First-principles data

Compound  Space group  Theory  Remark  Incompressibility [GPa]  measured
HfTi3CrN4  Cm  SevenNet-l3i5 (machine-learned potential)  -  213  -
HfTiAsP  P-3m1  PET-MAD-S 1.6 (machine-learned potential)  -  129  -
LaLuRh₅B₄  Fmm2, No. 42  GGA-PBEsol  -  198  -
NbMo$_{2}$C$_{3}$  P$\bar{6}$2c  GGA-PBEsol  -  342  -
SrCaMo$_{2}$O$_{8}$  I$\bar{4}$  r²SCAN  -  79  -
rock-salt YSb  Fm$\bar{3}$m  PET-OMat-S (machine-learned potential)  -  60  bulk modulus = 66 GPa (NaCl type)
Mn$_{2}$Fe$_{2}$Co  Fmmm  MEAM (force field)  -  166  -
MnFe$_{2}$CoNi$_{6}$  P2$_{1}$/m  PET-OMat-S (machine-learned potential)  -  175  -
Hf$_{4}$Se$_{5}$S$_{3}$  Pm  rVV10  -  36  -
NbMo$_{2}$  P$\bar{3}$m1  GGA-PBEsol  -  247  -
Ti2CrCN2  I4mm  PET-OMat-S (machine-learned potential)  not the ground state  240  -
ZrMoS$_{2}$Te$_{2}$  Cm  rVV10  -  41  -